Computed values

HSE06 gives the vacancy-Ga pair (v_{As}–Ga_{As}) in cubic gallium(III) arsenide (charge +2, spin 1/2, about Cs symmetry, nucleus: As with 4 Ga at 2.39 to 2.47 Å, 3.98 Å from the atom with the most spin, mean of 2 alike) (remark: probably depends on the cell's size) a quadrupole coupling constant e²qQ/h of ⁷⁵As of 40.2 MHz, an EFG asymmetry parameter η of 0.78, a Voronoi atomic spin population ρ of 0.015 electrons, a spin-up minus spin-down p occupation in the atom's PAW sphere of 0.007 electrons and an atomic d spin population ρd (PAW sphere) of 0.001 electrons.